Calculated properties

Rb2CdSbH in P21/m
functional: r2SCAN
formation energy from the elements: -0.42 eV/atom

La4Cu8As5P in C2
functional: PBEsol
formation energy from the elements: -0.61 eV/atom

scandium(III) selenide in P21/m
functional: LDA
remark: doubtful: it includes the strain energy of another functional's geometry
formation energy from the elements: -1.68 eV/atom

ScInGaAl2N5 in C2221
functional: MS0
remark: doubtful: it includes the strain energy of another functional's geometry
formation energy from the elements: -1.00 eV/atom

PdGeS2Se in C2/m
functional: r²SCAN+rVV10
formation energy from the elements: -0.44 eV/atom

Zn2In3MnS8 in R-3m
functional: BLYP
remark: doubtful: it includes the strain energy of another functional's geometry
formation energy from the elements: -0.57 eV/atom

KHTe in P1
functional: PBEsol
formation energy from the elements: -0.54 eV/atom

BaPt4B4 in I4/m
functional: r2SCAN
formation energy from the elements: -0.46 eV/atom

Ti2Sn2SSe7 in Cm
functional: r²SCAN+D3(BJ)
formation energy from the elements: -0.83 eV/atom

LaPd2Sn2 in C2/m
functional: r²SCAN+SOC
remark: doubtful: it includes the strain energy of another functional's geometry
formation energy from the elements: -0.84 eV/atom

Mn2NiAl3 in P4/mmm
functional: SevenNet-0 (machine-learned potential)
formation energy from the elements: -0.42 eV/atom

Y3Co in Pnma
functional: BEEF-vdW
remark: doubtful: it includes the strain energy of another functional's geometry
formation energy from the elements: -0.14 eV/atom

CsLiCdTe2 in I-4m2
functional: optB88-vdW
remark: doubtful: it includes the strain energy of another functional's geometry
formation energy from the elements: -1.01 eV/atom

Ti8Al2CN3O2 in Cm
functional: MACE-MPA-0 (machine-learned potential)
formation energy from the elements: -1.60 eV/atom

LiCrSe2 in R-3m
functional: OFR2
remark: doubtful: it includes the strain energy of another functional's geometry
formation energy from the elements: -0.94 eV/atom

Au3Ag9Sn4 in P3m1
functional: BLYP
remark: doubtful: it includes the strain energy of another functional's geometry
formation energy from the elements: 0.17 eV/atom

MgHgZn2Te3Se in Cm
functional: PET-OMat-S+D3(BJ) (machine-learned potential)
formation energy from the elements: -0.46 eV/atom

Hf7C2N5 in I4/mmm
functional: HSE06
formation energy from the elements: -1.61 eV/atom

RhBiS2 in R-3m
functional: r2SCAN
formation energy from the elements: -0.48 eV/atom

SrAgF4 in I4/mcm
functional: SevenNet-l3i5 (machine-learned potential)
formation energy from the elements: -2.59 eV/atom

V2OH2F2 in C2/c
functional: PBEsol
formation energy from the elements: -1.48 eV/atom

Hg3Zn2SeTe4 in Imm2
functional: LDA
remark: doubtful: it includes the strain energy of another functional's geometry
formation energy from the elements: -0.25 eV/atom

Y2Nb2C3 in C2/m
functional: r2SCAN
formation energy from the elements: -0.64 eV/atom

HfZr3CN3 in P4mm
functional: rev-vdW-DF2
remark: doubtful: it includes the strain energy of another functional's geometry
formation energy from the elements: -1.80 eV/atom